The $\mathrm{Si_{Al}}$ defect in alpha-aluminum(III) oxide (charge 0, spin 1/2, about C3 symmetry, nucleus: Al with 6 O at 1.85 to 1.97 Å, 3.14 Å from the atom with the most spin, mean of 3 alike) was studied in r2SCAN on HSE06 geometries (remark: this charge is never the stable one), where its ²⁷Al nuclear quadrupole coupling constant (NQCC) equals 1.80 MHz and its net spin within the atom's Voronoi cell equals 0.002 electrons.

Within LAK on r2SCAN geometries, an O atom (neighbours Ga at 1.91 Å (which has 3 O), Ga at 1.99 Å (5 O), Zn at 2.04 Å (4 O), Zn at 2.09 Å (4 O); 2.94 Å from the defect) at an O vacancy (charge +1; the missing O was bonded to 2 Ga and 1 Zn; nearest metals Ga at 1.8 Å, Zn at 2.0 Å, Ga at 2.6 Å, Ga at 3.0 Å and Zn at 3.5 Å) in non-crystalline InGaZnO$_{4}$ formed by cooling at 3 kelvin per picosecond (remark: a learned potential made the glass; this form is never the stable one in HSE06) is found to have a N$_{s}$↑ − N$_{s}$↓ in the atom's PAW sphere of 0.005 electrons and an on-site p spin magnetisation within the PAW radius of 0.044 electrons.

wurtzite-type Al$_{0.75}$Sc$_{0.25}$N with lanthanum substituted on 8.33% of the cation sites ((0001) layer, +3% biaxial strain, one quasi-random Al$_{32}$Sc$_{12}$La$_{4}$N$_{48}$ structure, lowest polarization-inversion path found with no constraint on the path, 48 formula units) was studied in HSE06 on r2SCAN+rVV10 geometries, where its calculated band gap (at the transition state) equals 3.50 eV.

An O atom (bonded to 1 In and 3 Zn; 3.94 Å from the defect) at interstitial H (charge +1; as a hydroxyl; nearest metals Zn at 2.5 Å, In at 2.6 Å, In at 2.7 Å, In at 2.9 Å and In at 3.2 Å) in amorphous mixed oxide of indium, gallium and zinc in the atomic proportions 2:1:1 was studied in HSE06 on r2SCAN geometries (remark: such values missed their lab check; a learned potential made the glass), where its electric quadrupole coupling constant C_Q of the O-17 nucleus equals -2.66 MHz.

gaseous Al(allyl)2 (name: bis(allyl)aluminium) was studied in binary-encounter-Bethe (BEB) theory on Hartree-Fock orbitals with an ωB97M-V threshold (remark: not checked against measurements), where its total electron impact ionisation cross-section at 50 eV equals 17.8 Å², its total electron impact ionisation cross-section at 70 eV equals 18.3 Å², its total electron impact ionisation cross-section at 100 eV equals 17.5 Å², its total electron impact ionisation cross-section at 200 eV equals 13.5 Å², its total electron impact ionisation cross-section at 500 eV equals 7.73 Å² and its total electron impact ionisation cross-section at 1000 eV equals 4.65 Å².

the reaction MoHF5* + H* → MoF5* + H2* on Mo(110) was studied in rev-vdW-DF2 (remark: this method missed its lab check; only an estimate, as no saddle converged), where its activation energy relative to the separately adsorbed reactants equals 1.17 eV.

anatase TiO$_{2}$ co-doped with 2 In substituting for Ti and 2 interstitial Li per 8 formula units (lowest-energy configuration found, zero stress, space group P1, axes of the ideal anatase cell with a ≤ b) was studied in DFT (LDA) (remark: the same calculation in r2SCAN+rVV10 missed its lab check), where its wavenumber of the soft transverse optical phonon polarised along a equals 230 cm⁻¹, its soft-mode frequency (E ∥ b) equals 321 cm⁻¹, its ω$_{soft}$ (E ∥ c) equals 314 cm⁻¹, its soft-mode fraction of the ionic dielectric constant along a equals 0.21, its soft-mode share of the b-axis lattice permittivity equals 0.09 and its relative contribution of the soft mode to the lattice dielectric constant along c equals 0.16.

wurtzite AlN with 8.33% In and 8.33% La on the cation sublattice (fully relaxed Al$_{40}$In$_{4}$La$_{4}$N$_{48}$ supercell, one special quasi-random structure) was studied in DFT-HSE06 (remark: not checked against measurements), where its a-axis lattice constant equals 3.211 Å and its c-axis lattice parameter equals 5.136 Å.

Cleavage through a sheet of interstitial H in the (0001) plane of cobalt metal (P6$_{3}$/mmc, hexagonal) (9.56 H atoms/nm² (1 per 2 primitive surface cells), charge-neutral supercell, cleaved between atomic layers 1.98 Å apart) was studied in RPBE on rescaled PBEsol geometries (remark: not checked against measurements), where its Griffith work of fracture after relaxation (both fracture surfaces together) equals 2.90 J m⁻².

Within r2SCAN+rVV10, a free-standing (001) slab of polar orthorhombic (Pca21) ZrO$_{2}$ with 6 cation layers (unpassivated film, in-plane lattice biaxially strained by -3%, c is the polar axis, surface names follow its pre-relaxation polarization) (remark: not checked against measurements; the film left that phase as it relaxed, and what it became depends on the search; the k-mesh can miss a band edge) is found to have an ionization potential of the positively poled surface of 7.78 eV, an ionization potential (IP) of the negative polar face of 7.78 eV, an electron affinity (positive polarization face) of 3.71 eV, an E$_{vac}$ − E$_{CBM}$ at the negative polar face of 3.71 eV and a calculated band gap (counting any surface states) of 4.07 eV.

gaseous Mo(CO)2(NH3) (name: amminedicarbonylmolybdenum) was studied in ωB97X-D3(BJ) (remark: a ground state's spin is unsure), where its Mo–C interatomic distance (central atom to ligand) equals 1.872 Å, its r(Mo-N) equals 2.245 Å, its carbon–molybdenum–carbon angle equals 85 ° and its carbon–molybdenum–nitrogen angle equals 96 °.

the gas-phase bond fission of TiClBr yielding TiCl + Br was studied in r2SCAN-D4//ωB97X-D3(BJ) (remark: not checked against measurements), where its dissociation energy at 0 K equals 4.36 eV.

the reaction H$_{2}$* → 2 H* on Si-terminated CoSi$_{2}$(111) was studied in harmonic transition-state theory on r2SCAN+rVV10//rev-vdW-DF2 (remark: the same calculation in rev-vdW-DF2 missed its lab check on barriers; the saddle is mainly another motion than the bond's breaking), where its log10 of the rate constant of the forward reaction in s⁻¹ at 200 °C equals 6.6, its log10 of the rate constant of the forward reaction in s⁻¹ at 300 °C equals 7.4, its log10 of the rate constant of the forward reaction in s⁻¹ at 400 °C equals 7.9, its log10 of the site-normalized backward rate constant in s⁻¹ at unit coverages, 300 °C equals 2.6 and its log10 of the reactive sticking probability at 300 °C equals -3.9.

Within HSE06 ΔSCF on r2SCAN+rVV10 geometries, an N atom (in Cl4H2NSi2; bonded to 2 H and Si; donating an H bond to N) of the adsorbed product of the step N-Si(SiCl3)Cl2* + NH3 → N-Si(SiCl3)Cl(NH2)* + HCl (earlier: Si2Cl6 binds at N-H and loses Cl as HCl; SiCl3 = trichlorosilyl) on β-Si$_{3}$N$_{4}$ (0001) with surface densities of 6.0 nm⁻² for NH$_{2}$ and 6.0 nm⁻² for NH (0.67 nm⁻² coverage) (remark: its lab check passed, but had no case like this; the product may have lower forms) is found to have a N 1s core ionization energy (relative to the vacuum level of the surface with no adsorbate, calibrated using one experimental peak) of 402.49 eV and a XPS chemical shift of N 1s from the substrate component of 2.05 eV.

Within RPBE//rev-vdW-DF2, the reaction TiH(N(CH3)2)2Cl* + H* → Ti(N(CH3)2)2Cl* + H2* on Al-terminated Al3Ti(110) (remark: this method puts whole depositions too far uphill) is found to have a reaction energy relative to isolated adsorbed species, without coadsorbate interactions of 0.19 eV.

Within r2SCAN-D4//ωB97X-D3(BJ), gaseous NH (name: imidogen) (remark: not checked against measurements) is found to have an IP_vert of 13.68 eV, an E(neutral) − E(anion) with both at the neutral equilibrium geometry of 0.30 eV, an adiabatic electron affinity E$_{ea}$ of 0.30 eV and an anion vertical detachment energy of 0.30 eV.

Within DFT-r2SCAN, the $\mathrm{F_{O}}$-$\mathrm{Na_{Zn}}$ complex in wurtzite zinc monoxide (ground-state structure at each charge state q) (remark: not checked against measurements) is found to have a relaxation volume in charge state 0 of 7.6 Å³, a dE_f/dε for biaxial strain in the (001) plane, tension positive, q = 0 of -90 meV/%, a strain derivative of the defect formation energy for uniaxial stress along [100] (tensile strain positive), charge state 0, minimum over defect orientations of -26 meV/% and a strain sensitivity of the defect formation energy under [100] uniaxial tensile stress, signed maximum over orientations (q = 0) of -19 meV/%.

P trapped at a vacancy of Ni in nickel monosilicide (Pnma, orthorhombic) (5 Ni and 3 Si neighbouring P, after migration of one Si from its own sublattice to that of Ni) was studied in RPBE on rescaled r2SCAN geometries (remark: not checked against measurements), where its E$_{b}$ of interstitial P to the vacancy (no ZPE, E$_{b}$ > 0 for attraction) equals 1.74 eV and its zero-point-corrected vacancy binding energy E$_{bind}$ of interstitial P (ZPE from r2SCAN, positive when binding is favorable) equals 1.75 eV.

Within r2SCAN+rVV10, a free-standing (111) slab of polar orthorhombic (Pca21) Hf$_{0.5}$Zr$_{0.5}$O$_{2}$ with 5 cation layers (c-axis polarization, plane-by-plane Hf/Zr alternation, 1 extra F⁻ on the + surface and as many F in place of O on the − surface per 45 Å² cell) (remark: not checked against measurements) is found to have an effective coordination number (ECoN) of cation layer 1 from the positive polar face of 5.8, an effective coordination number (ECoN) of cation layer 2 from the positive polar face of 6.7, an effective coordination number (ECoN) of cation layer 3 from the positive polar face of 6.8, an effective coordination number (ECoN) of cation layer 4 from the positive polar face of 6.8 and an effective coordination number (ECoN) of cation layer 5 from the positive polar face of 5.9.

The band of the Mo-Cl stretch of Cl bonded to Mo (mixed with the skeletal bend at Mo bonded to Cl, two O and Si; one mode per cell) at the reacting site after the step Si-H* + MoO2Cl2 → Si-MoO2Cl* + HCl on fully H-covered Si(111) surface (one terminal H per first-layer Si) (in-plane cell area of 1.2 nm²) was studied in rev-vdW-DF2 (remark: not checked against measurements; the product may have lower forms), where its infrared intensity per cell for polarization perpendicular to the surface equals 14 km/mol.

Au on Hf's site in monoclinic HfO2 (P21/c) (charge -2, spin 1/2, about C1 symmetry, nucleus: O with 2 Hf at 1.98 to 2.10 Å and 1 Au at 2.06 Å, 2.06 Å from the atom with the most spin) was studied in DFT-HSE06, where its ¹⁷O A$_{iso}$ equals -60.5 MHz, its anisotropic ¹⁷O hyperfine coupling constant b (A∥ = a + 2b) equals -15.4 MHz, its ¹⁷O nuclear quadrupole coupling e²Qq/h equals -3.95 MHz, its η$_{EFG}$ equals 0.37, its net spin within the atom's Voronoi cell equals 0.093 electrons and its N$_{s}$↑ − N$_{s}$↓ in the atom's PAW sphere equals 0.007 electrons.

The $\mathrm{Ir_{Si}}$ defect in α-quartz silicon(IV) oxide (P3$_{2}$21, trigonal) (charge 0, spin 3/2, about C1 symmetry, nucleus: Si with 4 O at 1.61 to 1.62 Å, 3.19 Å from the atom with the most spin) was studied in r2SCAN on HSE06 geometries, where its net spin within the atom's Voronoi cell equals 0.009 electrons.

Within r2SCAN-D4/SMD//B3LYP-D4, water attack on cluster-modeled SiO$_{2}$ (Si(OSiH$_{3}$)$_{2}$(OH)-OSiH$_{3}$) with Si-O bond rupture in aqueous solution (in neat water with 3 additional explicit waters, associative route) (remark: this method missed its lab check) is found to have a ΔG of the reactant complex vs. separated reactants (25 °C) of 12.9 kJ mol⁻¹, a free energy of the Si–O bond-forming transition state TS1 relative to the isolated reactants at 25 °C of 53.3 kJ mol⁻¹, a Gibbs free energy of the first intermediate (adduct) relative to the separated reactants at 25 °C of 48.7 kJ mol⁻¹, a Gibbs free energy of the second intermediate (adduct) relative to the separated reactants at 25 °C of 69.9 kJ mol⁻¹, a Gibbs free energy change for forming the third intermediate (adduct) from the isolated reactants at 25 °C of 65.1 kJ mol⁻¹ and a ΔG$_{TS4}$ relative to the sum of the isolated reactants (Si-O scission, T = 25 °C) of 72.4 kJ mol⁻¹.

a free-standing (-111) film of 6 cation layers cut from monoclinic (P21/c) HfO2 (bare, doped with 1 Ca for Hf and 1 O vacancy per 44 Å² cell, dopants in the outermost cation layer) was studied in r2SCAN+rVV10 (remark: not checked against measurements; the k-mesh can miss a band edge), where its vacuum level on the side nearer the dopants minus the valence band edge energy equals 5.93 eV, its IE (face away from the dopants) equals 6.84 eV, its electron affinity χ on the dopant side equals 1.75 eV, its E$_{EA}$ at the face opposite the dopant side equals 2.66 eV and its calculated band gap (counting any surface states) equals 4.19 eV.

Within ωB97M-V//ωB97X-D3(BJ), the gas-phase dissociation Ge(OEt)3⁻ → Ge(OEt)2⁻ + OEt (remark: not checked against measurements; a structure keeps a stray imaginary mode) is found to have a reaction energy for dissociation at 0 K of 3.83 eV.

Within PW6B95-D3(BJ)//ωB97X-D3(BJ), the vapor-phase conversion of GeCl$_{4}$ and SiH$_{3}$N(CH$_{3}$)$_{2}$ into GeCl$_{3}$N(CH$_{3}$)$_{2}$ and SiH$_{3}$Cl by exchange of ligands (remark: not checked against measurements) is found to have a heat of reaction ΔH at 298 K of -9.4 kJ mol⁻¹.

An N atom (in C2H6N; bonded to 2 C, and to Ti of the surface) of the adsorbed product of the step Hf(NMe2)4 → Hf(NMe2)3* + NMe2* on bare TiN(100) (coverage 0.86 per nm²) was studied in PBEsol ΔSCF on r2SCAN+rVV10 geometries (remark: not checked against measurements; the program warned about the relaxation's electronic state; the product may have lower forms; the hole is probably overscreened in this small cell), where its chemical shift of the nitrogen 1s binding energy relative to N with 2 C and one Hf as neighbours in TDMAH vapour, with the surface's pre-adsorption work function added equals -2.16 eV.

Within PBE0-D3(BJ)/SMD//B3LYP-D4 with no outer waters and a literature proton hydration energy, the solution-phase equilibrium [TaOF$_{3}$(OH)(H$_{2}$O)]⁻ ⇄ [TaOF$_{3}$(OH)$_{2}$]²⁻ + H⁺ (solvent: water) (remark: the same calculation in ωB97M-V/SMD missed its lab check; the method's mean absolute error on like measurements is 4.1 log units) is found to have a −log K$_{a}$ at 25 °C of 11.7.

Within harmonic transition-state theory on rev-vdW-DF2, RuH$_{2}$(PF$_{3}$)$_{3}$* dissociation into RuH$_{2}$(PF$_{3}$)$_{2}$* and PF$_{3}$* on Ru(0001) (remark: this method missed its lab check on barriers; a ligand is bound by another atom than usual; an earlier saddle may be higher) is found to have a log10 of the site-normalized backward rate constant in s⁻¹ at unit coverages, 300 °C of 8.4.

the gas-phase reaction Al(CH3CH(CH2)CH3)2(EtCp) → Al(CH3CH(CH2)CH3)(EtCp)(CH3) + CH3CHCH2 was studied in CCSD(T)//PBE0-D3(BJ) (remark: the same calculation in ωB97M-V missed its lab check on main-group barriers; a bond opens before this saddle, over an unknown barrier), where its Eyring activation enthalpy at 298 K (single step) equals 183.7 kJ mol⁻¹.

Within rev-vdW-DF2, the reaction Rh(EtCp)(chd)* → Rh(EtCp)* + chd* on Rh(211) (chd: 1,3-cyclohexadiene) (remark: DFT didn't follow the whole path) is found to have a length of the breaking Rh-C bond in the transition state of 2.62 Å, a TS imaginary mode frequency with a frozen slab (absolute value) of 115 cm⁻¹, a total net Bader charge of the adsorbed species in the TS geometry of -0.17 e and a change in forward activation energy on including zero-point energy of -0.05 eV.

Within DFT-HSE06, oxygen atom replacing tellurium in a free-standing GaTe monolayer (remark: not checked against measurements) is found to have an E$_{form}$ (neutral, O$_{2}$(g) and Te(s) reservoirs) of -1.09 eV.